compound & symmetry & case & functional & remark & frequency of the lowest phonon-scattering resonance, sharp or broad, determined from scattering phase shifts [THz] \\
\hline
4H-SiC & - & substitutional Ga impurity at the C site (Ga$_{\mathrm{C}}$), 4H, hexagonal carbon site, neutral defect with 1 unpaired electron & r²SCAN + T-matrix & not checked against measurements; leaves out scattering by the defect's spin or reorientation; rough, as its electronic state depends on the k-points & 4.3 \\
ZnO & - & substitutional Al impurity at the Zn site (Al$_{\mathrm{Zn}}$), charge state +1 & PBEsol (partly with r²SCAN force constants) + T-matrix & not checked against measurements; the defect's scattering is probably a little low; a charged defect's resonance can depend on the cell's size & 5.0 \\
MgO & - & substitutional Co impurity at the Mg site (Co$_{\mathrm{Mg}}$), uncharged, 3 unpaired e⁻ & HSE06 (partly with r²SCAN force constants) + T-matrix & not checked against measurements; leaves out scattering by the defect's spin or reorientation & 5.5 \\
GaN & - & B at an interstitial site (B$_{\mathrm{i}}$), charge state +3 & HSE06 (partly with r²SCAN force constants) + T-matrix & not checked against measurements; the defect's scattering is probably a little low; a charged defect's resonance can depend on the cell's size; from a small supercell, whose images affect the defect strongly & 2.2 \\
AlSb & F-43m & Hf on Al's site, charge +1 & r²SCAN + T-matrix & not checked against measurements; the defect's scattering is probably a little low; a charged defect's resonance can depend on the cell's size & 1.4 \\
zinc-blende BP & - & As at an interstitial site (As$_{\mathrm{i}}$), charge state +1 & HSE06 (partly with r²SCAN force constants) + T-matrix & not checked against measurements; from a small supercell, whose images affect the defect strongly & 3.2 \\
AlAs & - & substitutional H impurity at the As site (H$_{\mathrm{As}}$), defect charge +2, H relaxes away from the ideal site & PBEsol (partly with r²SCAN force constants) + T-matrix & not checked against measurements; the defect's scattering is probably a little low; a charged defect's resonance can depend on the cell's size & 4.2 \\
beta-Ga$_2$O$_3$ & C2/m, no. 12 & substitutional Co impurity at the Ga site (Co$_{\mathrm{Ga}}$), oct. Ga site, charge state 0 & r²SCAN + T-matrix & not checked against measurements & 5.4 \\
cubic diamond (C) & - & substitutional Pd atom (Pd$_{\mathrm{C}}$), charge state +2 & r²SCAN + T-matrix & not checked against measurements & 5.8 \\
AlN & - & substitutional Si impurity at the N site (Si$_{\mathrm{N}}$), q = +1, 2 unpaired spins & r²SCAN + T-matrix & not checked against measurements; the defect's scattering is probably a little low; a charged defect's resonance can depend on the cell's size; leaves out scattering by the defect's spin or reorientation & 3.8 \\
Ge & - & substitutional Mg atom (Mg$_{\mathrm{Ge}}$), charge state -2 & PBEsol (partly with r²SCAN force constants) + T-matrix & not checked against measurements; the host's gap nearly or wholly closes in this functional; sensitive to a small gap between the defect's levels & 1.7 \\
bixbyite In$_2$O$_3$ & Ia$\bar{3}$, no. 206 & substitutional Ge impurity at the In site (Ge$_{\mathrm{In}}$), In position of site symmetry S$_6$, defect charge +1 & PBEsol (partly with r²SCAN force constants) + T-matrix & not checked against measurements; the defect's scattering is probably a little low; a charged defect's resonance can depend on the cell's size & 3.8 \\